Calculated properties

Hg3Zn3Se5Te (P3m1) by r2SCAN+rVV10 (remark: doubtful: the gap is so narrow that the bands may be crossed or inverted) → computed energy gap 0.11 eV
NaNiO2 (P21/c), +4.5% shear strain between [100] and [010] by HSE06 → computed energy gap 2.06 eV
Y2MoWO8 (C2) by PBEsol → computed energy gap 0.00 eV
SrPdCl4 (I4/mcm) by HSEsol → computed energy gap 2.51 eV
Ba2Sr2Mg4Si3Ge (I4mm) by HSE06 → computed energy gap 0.00 eV
BaCa3O4 (Cmmm), on the lattice of BaSr3O4 by PBEsol → computed energy gap 2.83 eV
In5N4As (Imm2) by r2SCAN+rVV10 → computed energy gap 0.00 eV
KVCl6 (F-43m) by r2SCANh → computed energy gap 1.64 eV